Simulation summary

compound  space group  functional  real part of the dielectric function at 633 nm  ε<sub>2</sub> at 633 nm
RhIrPd  Pmmn  r2SCAN  -33  31